First-principles data

Within r2SCAN meta-GGA, the Sn2SSe(11-20) surface (R-3m) (8.4 Å thick layer) is found to have a specific surface energy of 0.09 J/m².
The (001) surface of TiW2 (Fmmm) (6.7 Å film) was studied in DFT (PBE), where its specific surface energy equals 3.10 J/m².